Task: estimate the r²SCAN+rVV10 result for V_O near the interface of amorphous HfO2 deposited on monolayer WS2 (d = 4.3 Å from interface 2 into a-HfO2, local coordination 4 × Hf) (remark: one site in one model; shallow levels aren't counted; includes a wider rearrangement of the stack; a lower structure may be missing).
Answer: stable charge across the gap of monolayer WS2 2 e